Computed values

[r²SCAN+U+rVV10] Ba2NiWO6 [Fm-3m], (111) surface (remark: may be polar): surface energy = 1.9 J/m²
[r2SCAN] L12 Pt3In [Pm-3m], (221) surface: surface energy = 1.6 J/m²
[r2SCAN] IrNi2 [#71], (013)-oriented surface: surface energy = 2.2 J/m²
[r²SCAN+rVV10] Fe2ThSiC [#63], (112)-oriented surface, no spin: surface energy = 2.1 J/m²
[r2SCAN] La2O2Se [#164], (01-11)-oriented surface: surface energy = 0.6 J/m²
[r2SCAN] Bi3Y12SbO28 [#12], (30-1)-oriented surface: surface energy = 0.9 J/m²
[r2SCAN] Ru2P [#62], (112)-oriented surface: surface energy = 2.0 J/m²
[r2SCAN] Al8C5N [R-3m], (10-11) surface (remark: perhaps lowered by a distortion): surface energy = 0.8 J/m²
[r2SCAN] WPt8Ba8Te7O48 [#149], (10-11)-oriented surface (remark: may be polar): surface energy = 1.0 J/m²
[r2SCAN] Ga2Sr3O6 [#14], (012)-oriented surface (remark: may be polar): surface energy = 0.9 J/m²
[r2SCAN] Zr5Sb3P [#193], (11-20)-oriented surface: surface energy = 1.3 J/m²
[r2SCAN] Mg3Ag4Sn [P4/mmm], (113) surface: surface energy = 0.8 J/m²
[r2SCAN] cubic WCaBa2O6, (110)-oriented surface: surface energy = 1.1 J/m²
[r²SCAN+rVV10] AgCd8Sb15 [C2], (130) surface (remark: perhaps lowered by a distortion): surface energy = 0.5 J/m²
[r2SCAN] Cu3Pt9B5 [#189], (21-30)-oriented surface: surface energy = 1.8 J/m²
[r2SCAN] Pt10Zr7 [#64], (010)-oriented surface: surface energy = 1.9 J/m²
[r2SCAN] CuPd4 [#139], (103)-oriented surface: surface energy = 1.7 J/m²
[r²SCAN+rVV10] NbSe3 [#11], (10-2)-oriented surface: surface energy = 0.2 J/m²
[r2SCAN] Ag3Pd2Sr [#191], (21-30)-oriented surface: surface energy = 1.1 J/m²
[r2SCAN] Sn3TiCu8S12 [#1], (-111)-oriented surface (remark: may be polar): surface energy = 0.4 J/m²
[r²SCAN+rVV10] Rb2CrO4 [Pnma], (001) surface, no spin: surface energy = 0.3 J/m²
[r²SCAN+rVV10] KInTe2 [I4/mcm], (110) surface (remark: may be polar): surface energy = 0.8 J/m²
[r2SCAN] AlScF6 [#225], (100)-oriented surface: surface energy = 0.8 J/m²
[r²SCAN+D4] Sc2Te5O13 [P-1], (001) surface: surface energy = 0.4 J/m²